DFT results

## Pd7Au2O10 in P-1
r2SCAN, with independent particles results
film extinction coefficient at 193 nm: 1.63
thin-film refractive index (n) at λ = 193 nm: 1.93

## Sr4Si4C3 in No. 4, (001) face
DFT-r2SCAN results
surface formation energy: 0.61 J/m²

## C49 HfSi2 in Cmcm, spin-orbit: if heavy
the Boltzmann equation for a metal (on r2SCAN's electron-phonon coupling, with PBEsol's spin-orbit correction) results
phonon-limited electrical resistivity at room temperature (r2SCAN, including any spin-orbit correction): 18.23 μΩ cm
r2SCAN electron-phonon resistivity at room temperature in the lowest-resistivity direction, including any SOC correction: 12.87 μΩ cm
r2SCAN electrical resistivity anisotropy ratio (max/min, including any SOC correction): 3.18
electron mean free path λ at room temperature (r2SCAN, with any SOC correction): 13.3 nm
Drude relaxation time at room temperature: 18.1 fs
r2SCAN resistivity of a square wire of width 8 nm at room temperature, including any spin-orbit correction: 30.8 μΩ cm

## Sn3W4S11 in No. 143, start: r²SCAN, carriers: holes
G₀W₀@r2SCAN, with spin-orbit coupling where it matters, averaged at 300 K, over all directions results
G₀W₀ mean hole effective mass m_h*: 0.84 m_0

## TlMoF4 in No. 14
DFT-r2SCAN results
crystallographic density D_x: 6.17 g/cm³
formation energy ΔE_cp relative to the most competing phases: 25 meV atom⁻¹
cohesive energy: 4.27 eV/atom

## MnV2O6 in No. 136
r2SCANh results
enthalpy of formation: -2.45 eV/atom
experiment: MnV2O6 (C2/m): formation enthalpy -2.303 eV/atom (298 K, calorimetry)

## Ta4GaC4 in No. 87
DFT-PBEsol results
average volume per atom: 12.1 Å³ per atom

## Ta2VWSe6 in P6322, temperature: 300
Boltzmann equation in r2SCAN results
mean phonon Γ/ω at room temperature (r2SCAN BTE): 0.41 %
ratio of coherence conductivity κ_c to total lattice thermal conductivity κ_L at room temperature (BTE with the r2SCAN functional): 1.64 %